We ran r2SCAN+rVV10 on the etch step (*O)3Hf(OH) + HF(g) + H2O(g) → (*O)3HfF + H2O(g) + H2O(g) (HF replacing OH, with H2O as the proton's relay; Hf in place of the reacting Si atom) on hydroxylated α-cristobalite SiO₂(101) (4.9 OH/nm², single silanols) (simulation box with 1.63 nm² in-plane area) and found that its length of the newly formed Hf–F bond in the product is 1.91 Å.
When the elementary step RhCl(CO)₂* → RhCl(CO)* + CO* over Rh(111) in the presence of 6.0 preadsorbed CH₃ species per nm² (slab area 1.01 × 10⁻¹⁴ cm² per cell) is calculated with harmonic transition-state theory on rev-vdW-DF2 (remark: this method missed its lab check on clean surfaces' barriers; the barrier may be too high, as the path starts above the reactants' lowest state; the layer rearranges into a higher form than its reference, and a lower one may exist; the search may have missed a lower arrangement of the layer; may be too fast, as any rise to the separated fragments isn't counted), the log10 of the rate constant of the forward reaction in s⁻¹ at 200 °C is 8.7, the log10 of the rate constant of the forward reaction in s⁻¹ at 300 °C is 9.4, the log10 of the rate constant of the forward reaction in s⁻¹ at 400 °C is 9.9 and the decadic logarithm of the reactive sticking coefficient at 300 °C in the absence of blocking by the layer is 0.0.
We ran transition-state theory with Eckart tunneling on PW6B95-D3(BJ)//ωB97X-D3(BJ) on the gas-phase oxidative addition Rh(C2H4)(acac) + Si2H6 → Rh(C2H4)(SiH3)2(acac) (acac: acetylacetonate) (remark: the same calculation in ωB97M-V missed its lab check on rates; in ωB97M-V at 300 °C it's limited by collisions, so only an upper bound; overstated, as the saddle lies below the reactants; may be far slower at low pressure) and found that its log10 of the high-pressure-limit rate constant (cm³ molecule⁻¹ s⁻¹) at 100 °C is -9.5, its log10 of the high-pressure-limit rate constant (cm³ molecule⁻¹ s⁻¹) at 200 °C is -9.4, its log10 of the high-pressure-limit rate constant (cm³ molecule⁻¹ s⁻¹) at 300 °C is -9.4 and its log10 of the high-pressure-limit rate constant (cm³ molecule⁻¹ s⁻¹) at 400 °C is -9.4.
We ran r2SCAN+rVV10//rev-vdW-DF2 on the splitting of surface-bound HCOOH into surface-bound COOH and one H adatom on Ru(0001) with C6H5C2H5 preadsorbed at an areal density of 1.3 nm⁻² (1.59 nm² cell, PhEt: ethylbenzene) (remark: not checked against measurements) and found that its ΔEr (each adsorbed species calculated separately) is -1.25 eV.
When aniline adsorbed on TiN(100) (clean surface) (1.16 nm² of surface per supercell) is calculated with transition-state theory on r2SCAN+rVV10 (remark: not checked against measurements), the activation energy of non-dissociative desorption at 250 °C (Arrhenius) is 1.24 eV, the log10(A_des / s⁻¹) for molecular desorption at 250 °C is 17.6, the log10 of the first-order rate constant for molecular desorption in s⁻¹ at 150 °C is 2.8, the log10 of the first-order rate constant for molecular desorption in s⁻¹ at 250 °C is 5.7, the log10 of the first-order rate constant for molecular desorption in s⁻¹ at 350 °C is 7.6 and the log10 of the first-order rate constant for molecular desorption in s⁻¹ at 450 °C is 8.9.
When the gas-phase ion-pair formation e⁻ + SnHEt2 → SnHEt⁻ + C2H5⁺ + e⁻ is calculated with CCSD(T)//ωB97X-D3(BJ) (remark: not checked against measurements), the thermochemical threshold at 0 K is 8.64 eV.
We ran a collision-limit estimate on PBE0-D3(BJ) on the gas-phase reaction Co(triaz)2 → Co(triaz) + triaz (triaz: 1,3-diisopropyltriazenido) (remark: not checked against measurements; a ground state's spin is unsure) and found that its maximum possible log10 k∞ at 200 °C, k∞ in s⁻¹ is -20.9, its maximum possible log10 k∞ at 300 °C, k∞ in s⁻¹ is -13.8 and its maximum possible log10 k∞ at 400 °C, k∞ in s⁻¹ is -8.7.
When a Zn atom (bonded to 4 O; 3.83 Å from the defect) at an O vacancy holding one H (charge -1; as H on metal; the missing O was bonded to 2 In, 1 Ga and 1 Zn; nearest metals Zn at 2.1 Å, Ga at 2.2 Å, In at 2.6 Å, Ga at 3.2 Å and In at 3.2 Å) in low-density a-InGaZnO₄ (ρ = 4.75 g/cm³) is calculated with DFT-r2SCAN (remark: not checked against measurements; a learned potential made the glass; it may ionize in a larger cell; metals trap two of the electrons, and in HSE06 such forms are almost never as stable as charge +1; includes a lasting rearrangement of the glass; without the cell's charged background, about 0.2 eV higher per unit of positive charge; with the core hole its sign may differ), the initial-state Zn 1s core-level binding energy shift relative to the Zn average in the defect-free film is -0.21 eV and the Zn 1s BE shift (initial state only, same atom, defective minus pristine) is 0.02 eV.
When an NbOI2-type monolayer of NbOI2 (lowest form kept from a search in a 1×2 cell, on the polar form's lattice, space group Pm) is calculated with r2SCAN+rVV10 (remark: not checked against measurements; only roughly relaxed, and may have returned to the polar or another known form), the relative energy (polar phase set to zero) is 1.00 meV per 8-atom cell, the magnitude of the electrostatic potential step across it is 0.000 V and the distance between the top and bottom atomic planes is 4.60 Å.
We ran CCSD(T)-corrected RPA+rSE//r2SCAN+rVV10 on AlMe3 adsorbed on amorphous Si3N4 with 4.3 NH2 and 4.3 NH per nm² (coverage 0.86 per nm², intact) (remark: not checked against measurements; one small patch, and a learned potential made the glass; counts from the monomer, though the vapour can be largely dimers; the surface is metastable, as it has a lower form) and found that its E_ads (negative for stable adsorption) is -1.56 eV.
We ran DFT (LDA) on wurtzite BeO with Zn on 50% of the cation sites (stress-free, one quasi-random Be24Zn24O48 cell) (remark: not checked against measurements) and found that its a lattice parameter is 2.934 Å and its cell length c is 4.724 Å.
When the first intermediate in the aqueous cleavage of the Si-O bond of Si(OH)3-OTi(OH)3 (a cluster model of a silicate of Ti) by HF (3 further explicit waters, etchant at 1 mol/L, associative path; at this point: adduct) is calculated with ωB97M-V/SMD//B3LYP-D4, the Wiberg bond order (WBO) of the silicon–oxygen bond to the leaving group is 0.54, the IAO charge on the central Si atom is 1.91 e, the partial charge on the leaving oxygen from intrinsic atomic orbital analysis is -0.81 e and the Wiberg bond index of the newly formed Si–F bond is 0.48.
When N in an interstitial position complexed with a Si dopant on a Hf site (Nᵢ–Si_Hf) in baddeleyite-type hafnium oxide (charge state -1, at the O site coordinated by 4 Hf at 2.14–2.25 Å) is calculated with DFT-r2SCAN (remark: such values missed their lab check, which had only other elements), the defect-induced change in the 4f binding energy of one hafnium atom 3.0 Å from the center of the defect (initial-state model, relative to the perfect crystal) is -0.44 eV, the defect-induced change in the 4f binding energy of one hafnium atom 3.1 Å from the center of the defect (initial-state model, relative to the perfect crystal) is -0.56 eV, the hafnium 4f initial-state core-level shift (CLS) in binding energy with respect to the pristine crystal, for the one atom with the lower value among 2 inequivalent types 3.6 Å from the center of the defect is -0.55 eV, the initial-state Hf 4f core-level binding energy shift relative to the pristine crystal for an atom 3.6 Å from the defect center (higher value of 2 inequivalent site types at that distance) is -0.47 eV and the defect-induced change in the 4f binding energy of one hafnium atom 3.7 Å from the center of the defect (initial-state model, relative to the perfect crystal) is 0.12 eV.
We ran LDA on r2SCAN geometries on 1/2[11̄0](111) slip in cubic aluminum antimonide (F4̄3m, no. 216) (shuffle plane, 2% in-plane biaxial compression) (remark: not checked against measurements) and found that its γus (normal and lateral relaxation) is 690 mJ/m².
When the Ir(111) surface reaction step IrCl(CO)₃(s) + AlH₂(s) → Ir(CO)₃(s) + AlH₂Cl(s), with (s) denoting an adsorbed surface species is calculated with RPBE//rev-vdW-DF2 (remark: a bond is so stretched that an adsorbate may be little more than its pieces), the Ea relative to separately adsorbed reactants is 0.35 eV.
We ran r2SCAN+rVV10 on CO adsorbed on Si(110), with one H on each top Si atom (coverage 0.80 per nm², intact) and found that its net charge of the adsorbed species by Bader partitioning is -0.01 e and its adsorbate-induced shift of the vacuum level is -0.02 eV.